Q: What does r²SCAN+U give for NiMo2O6 in #58?
A: The volume is 11 Å^3/atom.

Q: What does r2SCAN give for BaPdP in #194?
A: The formation enthalpy is -1.1 eV per atom.

Task: estimate the r2SCAN result for CuCoMn2Se4 in #82.
Answer: density 5.08 g cm⁻³, formation energy with respect to competing phases 51 meV per atom, atomisation energy per atom 3.73 eV per atom and total density of states (TDOS) at E_F 0.47 per eV per atom

Task: estimate the PBE result for Ti2BS in #164.
Answer: density 4.24 g cm⁻³, formation energy with respect to competing phases 305 meV per atom, atomisation energy per atom 5.85 eV per atom and total density of states (TDOS) at E_F 0.68 per eV per atom

Q: What does r²SCAN+U give for VTcCl6 in #2?
A: The formation enthalpy is -1.2 eV per atom.

Task: estimate the r2SCAN result for U2Al3C4 in #194.
Answer: density 8.43 g cm⁻³, formation energy with respect to competing phases 20 meV per atom, atomisation energy per atom 6.10 eV per atom and total density of states (TDOS) at E_F 0.74 per eV per atom

Task: estimate the r²SCAN+rVV10 result for a (110) slab of NbTc2Sb in #225.
Answer: work function φ 4.3 eV

Q: What does r2SCAN give for Hf2MoGe2 in #127?
A: The shear modulus of elasticity is 99 GPa and the modulus of elasticity is 250 GPa.

Task: estimate the r²SCAN+rVV10 result for MgZn2P2 in P42/nmc.
Answer: density 3.72 g cm⁻³, formation energy with respect to competing phases 58 meV per atom and atomisation energy per atom 2.88 eV per atom

Q: What does derived from G₀W₀@HSE06 give for Na4TeO5 in #79 (start: HSE06)?
A: The G₀W₀ quasiparticle gap opening relative to HSE06 is 1.65 eV.

Q: What does r²SCAN+rVV10 give for MnAlSb2O6 in #2?
A: The shear modulus of elasticity is 28 GPa and the modulus of elasticity is 70 GPa.

Q: What does the learned potential PET-MAD, at its own relaxed structure and not DFT's give for KOs2Be4Se2 in #123?
A: The average atomic volume at the MLIP-relaxed geometry is 15.98 Å^3/atom, the MLIP formation energy of the MLIP-relaxed structure is -0.309 eV per atom and the energy above hull after MLIP-only relaxation is 361 meV per atom.

Q: What does r2SCAN give for Mn2ReN3 in #194?
A: The formation enthalpy is -0.4 eV per atom.

Task: estimate the HSE06 result for KNaHgTe2 in #156.
Answer: calculated band-gap energy 0.6 eV

Task: estimate the r²SCAN+U result for Li4CoFe3O8 in #1.
Answer: density 3.61 g cm⁻³ and formation energy with respect to competing phases 48 meV per atom

Task: estimate the r²SCAN+rVV10 result for Ba6PbGe2 in P-62m.
Answer: net magnetization 0.0 μB/atom

Q: What does r2SCAN give for Fe2NiIrPt in #10?
A: The density is 14.16 g cm⁻³, the formation energy with respect to competing phases is 58 meV per atom, the atomisation energy per atom is 5.55 eV per atom and the total density of states (TDOS) at E_F is 0.49 per eV per atom.

Q: What does r2SCAN give for Ta4CN3 in Pm-3m?
A: The calculated band-gap energy is 0.0 eV.

Q: What does HSE06 give for CsLuW2O8 in #164?
A: The calculated band-gap energy is 6.3 eV.

Q: What does HSE06 give for Rb3Cu3Sb2 in R-3m?
A: The formation enthalpy is -0.3 eV per atom.

Task: estimate the r2SCAN result for Li4FeN2 in Immm.
Answer: net magnetization 0.4 μB/atom

Q: What does PBE give for Ba3CaMg2Ge3 in #11?
A: The density is 4.31 g cm⁻³, the formation energy with respect to competing phases is 24 meV per atom, the atomisation energy per atom is 2.96 eV per atom and the total density of states (TDOS) at E_F is 0.061 per eV per atom.

Q: What does PBEsol with the coupling to phonons give for Ti2MoZn in #225?
A: The electronic heat capacity coefficient γ_el is 22.27 mJ/(mol K²).

Q: What does r2SCAN give for MgNi in #221?
A: The density is 5.02 g cm⁻³, the formation energy with respect to competing phases is 56 meV per atom, the atomisation energy per atom is 3.27 eV per atom and the total density of states (TDOS) at E_F is 0.31 per eV per atom.

Q: What does HSEsol give for Na4AgAuP2 in #12?
A: The formation enthalpy is -0.4 eV per atom.

Task: estimate the r²SCAN+rVV10 result for KIrS2 in #166.
Answer: formation enthalpy -0.9 eV per atom

Task: estimate the r²SCAN+U result for LiTl2MoF6 in #225.
Answer: formation enthalpy -2.6 eV per atom

Task: estimate the r²SCAN+U result for K2AgMnBr6 in P21/c.
Answer: volume 29 Å^3/atom

Q: What does r²SCAN+D4 give for OH2ICl in #8?
A: The formation enthalpy is -0.7 eV per atom.

Q: What does r²SCAN+rVV10 give for PTe3 in #150 (spin polarisation off)?
A: The density is 4.20 g cm⁻³ and the atomisation energy per atom is 2.57 eV per atom.

Q: What does HSE06 give for KLiSO4 in P63?
A: The calculated band-gap energy is 7.3 eV.

Q: What does r2SCAN give for NiTcF6 in #102?
A: The formation enthalpy is -2.4 eV per atom.